- amorphous SiO₂ with 4.1 OH/nm², band of the symmetric C-H stretch of CH3 bonded to C (the lower in wavenumber of 2 such; one mode per cell) at the reacting site before the step (O)2Hf(NEtMe)2* + H2O → (O)2Hf(NEtMe)(OH)* + HNEtMe (earlier: Hf(NEtMe)4 binds at O-H and loses NEtMe as HNEtMe, then the grafted group loses NEtMe as HNEtMe to another O-H), 1.5 nm² cell: GGA-PBEsol (remark: not checked against measurements; one small patch, and a learned potential made the glass; rough, from few k-points) infrared band strength per cell, summed over the two in-plane axes 0.2 km/mol